Within HSE06 on r²SCAN geometries, a Zn atom (bonded to 4 O at 1.92 to 2.11 Å) in InGaZnO<sub>4</sub> in a low-density amorphous state at 5.24 g/cm³ (quenched sample no. 4, free of defects) (remark: such values missed their lab check; a learned potential made the glass) is found to have a ⁶⁷Zn C_Q of -19.1 MHz.
Within r²SCAN ΔSCF on HSE06 geometries, an O atom (bonded to 1 H at 0.98 Å, 1 Ga at 1.85 Å and 1 In at 2.29 Å; bonded to the added H; 2.0 Å into the amorphous InGaZnO4 from the interface) at an O vacancy with added H (charge +3; 1.2 Å into the amorphous InGaZnO4 from the interface) in a stack of a-SiO<sub>2</sub> on a-InGaZnO<sub>4</sub> (remark: atoms' shifts narrowly missed their lab check; one small model of the interface; includes a wider rearrangement of the stack; atoms move off their sites; the passivant doesn't stay bonded at the defect) is found to have an O 1s binding energy shift with respect to the same atom without the defect of 2.15 eV.
A C atom (in C2H6Al; bonded to 3 H and Al; one of 2 alike) of reacted AlMe3 (split into C2H6Al (on F and O) and CH3 (on Si)) on amorphous SiO<sub>2</sub> with 4.1 F atoms/nm² (surface concentration Γ = 0.69 nm⁻²) was studied in HSE06 ΔSCF on r²SCAN+rVV10 geometries (remark: its lab check passed, but had no case like this; one small patch, and a learned potential made the glass; the surface is metastable, as it has a lower form; other products may be lower), where its BE(C 1s) relative to E<sub>vac</sub> of the surface prior to adsorption (single-line experimental calibration) equals 289.60 eV.
An O atom (bonded to 2 In and 2 Ga; 3.41 Å from the defect) at interstitial H (charge -1; as a hydroxyl; nearest metals Ga at 2.5 Å, In at 2.7 Å, Ga at 3.2 Å, In at 3.2 Å and Ga at 3.5 Å) in amorphous In-Ga-Zn oxide (In:Ga:Zn = 2:2:1) was studied in r²SCAN (remark: such values missed their lab check; a learned potential made the glass; it may ionize in a larger cell; metals trap two of the electrons, and in HSE06 such forms are almost never as stable as charge +1; includes a lasting rearrangement of the glass), where its electric quadrupole coupling constant C_Q of the O-17 nucleus equals 2.87 MHz and its EFG asymmetry parameter η equals 0.17.
the third transition state in the aqueous cleavage of the Ge-Ge bond of GeH(OH)2-GeH3 (a cluster model of germanium) by OH⁻ (3 further explicit waters, etchant at 1 mol/L, associative path; at this point: H transfer) was studied in B3LYP-D4/C-PCM, where its internuclear distance of the scissile Ge–Ge bond to the leaving group equals 4.219 Å and its magnitude of the imaginary vibrational frequency equals 1367 cm^-1.
The reaction Al-O + HBr → Al-Br + H-O of one molecule with one Al-O bond in amorphous phase of Al<sub>2</sub>O<sub>3</sub> (single 1.88 Å bond picked for low TS energy, attacked Al 5-fold coordinated by O, leaving O 3-fold coordinated by Al with its other bonds at 94° and 131° to this one) was studied in r²SCAN+rVV10 (remark: this method missed its lab check on reaction energies; a learned potential made the glass; other bonds change too; the search is unsure in glasses with a metal; the molecule falls apart with no barrier; the attacked bond doesn't fully break), where its reaction energy ΔE referenced to the isolated molecule and the bare glass, negative if favorable equals -0.08 eV.
AlN (wurtzite), B content 4.17% of cation sites ((0001) film, equibiaxial strain -2%, one SQS realization, cell contents Al<sub>46</sub>B<sub>2</sub>N<sub>48</sub>) was studied in r²SCAN+rVV10 (remark: this method missed its lab check), where its ε∞ (E ⊥ c) equals 4.18 and its high-frequency dielectric constant parallel to the c axis equals 4.42.
Tricarbonyl(2,3-dimethylbutadiene)ruthenium adsorbed on clean Co(0001) (in-plane cell area 0.84 nm²) was studied in rev-vdW-DF2//r²SCAN+rVV10 (remark: this method missed its lab check on desorption), where its molecular adsorption energy (negative if bound) equals -2.55 eV.
A Ru atom (bonded to H and 9 C, and to Si of the surface) of intact adsorbed RuCp2 on bare β-Si3N4(0001) (coverage 0.67 per nm²) was studied in r²SCAN ΔSCF on r²SCAN+rVV10 geometries (remark: not checked against measurements; the surface is metastable, as it has a lower form; partly dissociated, with a bond stretched by over 18%; less sure, as electrons probably drifted into a level that the hole pulls down; less sure for a transition metal in a compound), where its core-level Ru 3d5/2 binding-energy shift (relative to Ru bonded to 10 C in gaseous RuCp2) equals 1.67 eV and its final-state (screening) part of the Ru 3d5/2 shift (relative to Ru bonded to 10 C in gaseous RuCp2) equals -1.54 eV.
The reaction Ge-H* + HfCl4 → Ge-HfCl3* + HCl (ligand exchange on a hydrogen-ended surface) on H-capped Ge(111) surface, one H per top-layer Ge atom (in-plane supercell area 1.25 nm²) was studied in r²SCAN+rVV10 (remark: not checked against measurements), where its E<sub>a</sub> from the adsorbed state equals 1.76 eV, its TS energy vs. separated reactants equals 1.34 eV, its reverse activation energy from the adsorbed products equals 0.36 eV and its overall energy barrier including desorption (largest rise from any state to a later one) equals 1.76 eV.
the dissociation of IF<sub>4</sub> into IF<sub>3</sub> and F in the gas phase was studied in CCSD(T)//ωB97X-D3(BJ) (remark: not checked against measurements), where its BDE(0 K) equals 1.83 eV.
Within PBE0-D3(BJ)//ωB97X-D3(BJ), the gas-phase formation of WH(O)F<sub>3</sub> and AlH<sub>2</sub>F from WOF<sub>4</sub> and AlH<sub>3</sub> via ligand exchange (remark: not checked against measurements) is found to have a TS enthalpy at 298 K relative to separated reactants (singlet pathway, step 2 of 2) of -90.1 kJ/mol.
Within optB88-vdW//r²SCAN+rVV10, the reaction [C6H6N]* + Ru(tmm)(CO)3 → [C6H6N]Ru(tmm)(CO)2* + CO (Ru(tmm)(CO)3 = tricarbonyl(trimethylenemethane)ruthenium) at a full inhibitor layer of aniline (bound by aniline + OH* → C6H6N* + H2O; 4.2 per nm²) on a-HfO<sub>2</sub> (6.7 OH/nm²) (in-plane cell area 1.19 nm²) (remark: not checked against measurements; from a constrained structure, not a true saddle; one patch of a glass that a learned potential made) is found to have an apparent activation energy relative to the separated reactants of 3.55 eV and an activation barrier relative to the adsorbed state of 4.18 eV.
solid In(C15H22BN6) (C15H22BN6 has SMILES Cc1cc(C)n([BH-](n2nc(C)cc2C)n2nc(C)cc2C)n1) (orthorhombic molecular crystal, Pnma (No. 62), Z = 4) was studied in PBE0-D4//rev-vdW-DF2 (remark: the same calculation in rev-vdW-DF2 missed its lab check on differences between like compounds), where its sublimation energy excluding zero-point and thermal contributions equals 136.2 kJ/mol, its ΔH<sub>subl</sub> at 298 K (est., static energy less 2RT) equals 131.2 kJ/mol and its D4 London dispersion contribution to the sublimation energy (no vibrations) equals 144.2 kJ/mol.
Within scalar-relativistic r²SCAN, a free pair of neutral molybdenum and tantalum atoms (lowest electronic state identified) is found to have a HOMO energy at 0.8 Å of -2.49 eV, a HOMO energy at 0.9 Å of -2.72 eV, a HOMO energy at 1 Å of -2.82 eV, a HOMO energy at 1.1 Å of -2.89 eV, a HOMO energy at 1.2 Å of -2.97 eV and a HOMO energy at 1.3 Å of -3.11 eV.
A W–vacancy defect pair (W<sub>Hf</sub>–v<sub>Hf</sub>) in ordered Hf<sub>0.5</sub>Zr<sub>0.5</sub>O<sub>2</sub> [Pc, #7] (polar orthorhombic phase, Hf and Zr in alternate (001) planes, charge -2, atom: W with 7 O at 1.77 to 2.23 Å, part of the defect) was studied in r²SCAN ΔSCF (remark: such values missed their lab check, which had only other elements), where its W 4f core-level binding energy shift relative to substitutional W on the Hf site in charge state +2 equals -0.67 eV, its initial-state W 4f binding-energy shift with respect to the W_Hf defect with charge +2 equals -0.75 eV and its final-state contribution to the W 4f core-level shift relative to W on the Hf site in charge state +2 equals 0.08 eV.